Simulation summary

| compound | symmetry | case | theory | result |
|---|---|---|---|---|
| SnSiO<sub>4</sub> | No. 5 | +2% biaxial strain in the (010) plane | DFT-LDA | energy relative to the unstrained cell 0.403 meV/atom; mean in-plane stress, positive in tension 0.413 GPa |
| ZrS<sub>2</sub> | - | nanosheet, +1.5% uniaxial strain along a shortest lattice vector, other dimensions held | PET-OMAD-S+D3(BJ) (machine-learned potential) | energy relative to the unstrained cell 1.897 meV/atom; uniaxial stress, positive in tension 1.065 N/m |
| HfO<sub>2</sub> | No. 137 | -1% biaxial strain in the (001) plane | GGA-PBEsol | energy relative to the unstrained cell 4.515 meV/atom; mean in-plane stress, positive in tension -6.388 GPa |
| W<sub>5</sub>Ge<sub>3</sub> | No. 193 | +2.25% biaxial strain in the (0001) plane | PET-MAD-S 1.6 (machine-learned potential) | energy relative to the unstrained cell 20.88 meV/atom; mean in-plane stress, positive in tension 9.126 GPa |